First-principles data

| Compound | Symmetry | System | Method | Result | experiment |
|---|---|---|---|---|---|
| VRu | Pm-3m | on the lattice of VFe | r2SCAN | density of states within about 0.2 eV of the Fermi energy 1.413 states/eV per atom; avg. Fermi velocity vF 3.315 10⁵ m/s | - |
| CaF2-type CoSi2 | - | at 6 GPa | LDA | density of states within about 0.2 eV of the Fermi energy 0.337 states/eV per atom; avg. Fermi velocity vF 7.600 10⁵ m/s | - |
| NbWS2Se2 | P-6m2 | at 1 GPa | LDA | density of states within about 0.2 eV of the Fermi energy 0.481 states/eV per atom | - |
| Au7GeSi | P3m1 | - | PBE | density of states within about 0.2 eV of the Fermi energy 0.324 states/eV per atom | - |
| Si2GeC | P-4m2 | - | PBEsol | density of states within about 0.2 eV of the Fermi energy 0.227 states/eV per atom; avg. Fermi velocity vF 5.446 10⁵ m/s | - |
| Nb6CoCu | Pm-3 | +1.6% uniaxial strain along [001], other dimensions held | r2SCAN | density of states within about 0.2 eV of the Fermi energy 0.865 states/eV per atom; strain energy 4.392 meV per atom; uniaxial stress (+ tensile, − compressive) 5.557 GPa | - |
| gamma-TiAl | P4/mmm | on the lattice of TiGa | PBEsol | density of states within about 0.2 eV of the Fermi energy 0.884 states/eV per atom; avg. Fermi velocity vF 3.736 10⁵ m/s; G_VRH 76.12 GPa; VRH-averaged elastic modulus E 193.8 GPa; C11 231.4 GPa; C12 78.75 GPa | unstrained TiAl (γ, P4/mmm): shear modulus = 70.1 GPa, Young's modulus = 170 GPa (298 K, approximate) |
| Al | Fm-3m | - | PBEsol | density of states within about 0.2 eV of the Fermi energy 0.384 states/eV per atom; avg. Fermi velocity vF 14.91 10⁵ m/s; G_VRH 35.56 GPa; VRH-averaged elastic modulus E 93.34 GPa; C11 122.9 GPa; C12 63.03 GPa | shear modulus = 25 GPa (fcc, 298 K), Young's modulus = 70.3 GPa (293 K), C11 = 108.2 GPa (fcc), C12 = 61.9 GPa (0 K, adiabatic) |